Simulation summary

Mo at the coincidence interface of Ru(0001) with bcc Ta(110) (A = 0.76 nm² per solute, coincidence lattice of 6:5 surface meshes, azimuthal rotation 19.5°, Ta strained by 0.2% and -1.8%) was studied in PBEsol (remark: the same calculation in r2SCAN missed its lab check; an idealized interface, with no sites tried inside the Ta; the conductor would break within itself first), where its free-surface minus interface segregation energy per solute atom (Rice-Wang, negative = embrittling), with the solute on the Ru fracture surface equals -0.23 eV.
SiPh(OMe)3 adsorbed on hydroxylated monoclinic HfO2(-111), with 2.3 terminal OH and 2.3 bridging OH per nm² (non-dissociative adsorption, θ = 0.76 nm⁻²) was studied in ωB97M-V//r²SCAN+rVV10 (remark: not checked against measurements), where its E_ads (negative for stable adsorption) equals -2.49 eV.
An O atom (bonded to 1 H at 0.98 Å, 1 Al at 1.84 Å and 1 Ga at 1.88 Å; bonded to the added H; 0.2 Å into the amorphous InGa3Zn2O8 from the interface) at an O vacancy with added 2 H (charge +4; 0.7 Å into the amorphous InGa3Zn2O8 from the interface) in a stack of bilayer of a-Al₂O₃ on top of a-InGa₃Zn₂O₈ was studied in HSE06 (remark: one small model of the interface; includes a wider rearrangement of the stack; the passivant doesn't stay bonded at the defect), where its IAO atomic charge of oxygen in the electronic ground state equals -0.73 e.
Within PBE0-D3(BJ)//ωB97X-D3(BJ), the gas-phase ion-pair formation e⁻ + CF3OCHF2 → CHF2O⁻ + CF3⁺ + e⁻ (parent molecule: difluoromethyl trifluoromethyl ether) (remark: not checked against measurements) is found to have a thermodynamic energy threshold E_thr at 0 K of 9.75 eV.